| formula | space group | method | Voigt-Reuss-Hill Poisson ratio ν_VRH | aggregate compressional wave velocity VP [km s⁻¹] | shear sound speed (polycrystalline) [km s⁻¹] | Debye temperature from elastic wave velocities [K] |
|---|---|---|---|---|---|---|
| MoPd3 | No. 25 | PBEsol | 0.358 | 5.314 | 2.501 | 342.8 |